Simulation summary

1. wurtzite-type GaN with lanthanum substituted on 8.33% of the cation sites, (0001) film, -2% biaxial strain, Ga44La4N48 SQS cell, homogeneous polarization switching via the h-BN-like structure: r2SCAN+rVV10 volume per cation site (at the transition state) 25.56 Å³, c/a ratio (at the transition state) 1.830, calculated band gap (at the transition state) 1.48 eV